Calculated properties

At the hybrid DFT (HSE06) level, a neutral missing Cu atom (VCu) (next to 10 Zn) in MgCu3Zn9 (P-1, no. 2) (26-atom cell) shows a density of states within about 0.4 eV of the Fermi level of 0.213 states/eV per atom.
According to r2SCAN+rVV10, V2MnBr6 (C2/m, no. 12) (remark: not the ground state) has a volume of 25.9 Å³ per atom.
According to DFT (r2SCAN), a neutral missing Ba atom (VBa) in Ba2LaRuO6 (R-3, no. 148) (30-atom cell) (remark: not the ground state) has a mean outward shift of the defect site's first shell of neighbours of 0.118 Å and a largest shift of a host atom of 0.165 Å.
At the r2SCAN+rVV10 level, a freestanding sheet of Bi3SbS2Te4 (Pm, no. 6) (1 layer) (remark: doubtful: it includes the strain energy of another functional's geometry) shows a formation energy of -0.22 eV per atom.